Simulation summary

At the PBEsol on HSE06 geometries level, a nearest-neighbor Ti_In–Oᵢ pair in bixbyite indium sesquioxide in Ia3̄ (charge 0, spin 1/2, on the In site with 6 O at a mean 2.19 Å, about C1 symmetry, nucleus: In with 6 O at 2.13 to 2.25 Å, 3.03 Å from the atom with the most spin) (remark: this charge is never the stable one; the isotropic part lacks core polarization) shows a ¹¹⁵In isotropic hyperfine constant of -48.3 MHz and an anisotropic ¹¹⁵In hyperfine interaction constant b (A∥ = a + 2b) of -1.17 MHz.